First-principles data

crystal; symmetry; system; functional; remark; specific surface energy [J/m²]; measured
antifluorite Mg2Si(111) surface; -; 7.3 Å film; DFT-PBEsol; -; 0.68; -
β-Sn3N4; P63/m; (0001) surface, 8.6 Å film; DFT-PBEsol; -; 1.72; -
anti-CdI2-type Ti2O(10-10) surface; -; 7.7 Å film; DFT (r2SCAN); -; 2.95; -
Cu2TlSe2; I4/mmm; (100) surface, 7.6 Å film; PET-MAD-S 1.6 (machine-learned potential); -; 0.42; -
NbW2; I4/mmm; (001) surface, 19.4 Å film; DFT-PBE; -; 4.33; -
orthorhombic WNbO4(010) surface; Cmmm, orthorhombic; 7.0 Å film; optB88-vdW; doubtful: it includes the strain energy of another functional's geometry; 1.33; -
rutile (TiO2); -; (001) surface, 5.9 Å film; SevenNet-l3i5 (machine-learned potential); -; 0.90; TiO2 (rutile, P42/mnm): mean surface energy = 2.2 J/m² (anhydrous surface)
rhombohedral Cd4HgS5(11-20) surface; R3m, rhombohedral; 6.2 Å film; DFT-PBEsol; -; 0.42; -
hexagonal Ru3Ga(0001) surface; P63/mmc, hexagonal; 10.8 Å film; DFT-PBEsol; -; 1.92; -
rammelsbergite (NiAs2); Pnnm; (100) surface, 11.7 Å film; MACE-MPA-0 (machine-learned potential); -; 1.17; -
rhombohedral MgZn3O4(11-20) surface; R3m, rhombohedral; 8.1 Å film; PBE+D3(BJ); doubtful: it includes the strain energy of another functional's geometry; 1.37; -
trigonal Zn2SeTe(11-20) surface; P3m1, trigonal; 4.1 Å film; PBE+D3; doubtful: it includes the strain energy of another functional's geometry; 0.36; -
w-BN(11-20) surface; -; 10.2 Å film; DFT-PBE; -; 2.18; -
rhombohedral GeS(11-20) surface; R3m, rhombohedral; 11.3 Å film; DFT-PBE; doubtful: the cells may differ in a second way, such as a distortion that only some of them made, so their differences needn't come from the stated change; 0.25; -
chalcopyrite AgInSe2(110) surface; I-42d, tetragonal; 8.6 Å film; r2SCAN+D3(BJ)-ATM; -; 0.44; -
ZrTiCoSi2; I-4m2; (100) surface, 3.8 Å film; DFT-PBE; -; 1.65; -
monoclinic Si2CGe(010) surface; Cm, monoclinic; 3.4 Å film; PET-OMat-S (machine-learned potential); -; 0.79; -
Mg2AsI; R3m; (11-20) surface, 6.6 Å film; LAK; doubtful: it includes the strain energy of another functional's geometry; 0.41; -
B2 RhAl(110) surface; -; 8.5 Å film; DFT (r2SCAN); -; 2.04; -
CoAgAl2; P4/mmm; (110) surface, 6.0 Å film; DFT-PBEsol; -; 1.67; -
monoclinic Sb2BiBrI2(100) surface; P21, monoclinic; 8.7 Å film; DFT-PBE; -; -0.01; -
Ti2SiGe; C2/m; (100) surface, 4.3 Å film; DFT-PBEsol; -; 1.13; -
rhombohedral NiAg(10-10) surface; R-3m, rhombohedral; 3.9 Å film; PET-OMAD-S (machine-learned potential); -; 1.49; -
orthorhombic Co2Si(001) surface; -; 13.9 Å film; CHGNet 0.3.0 (machine-learned potential); -; 1.82; -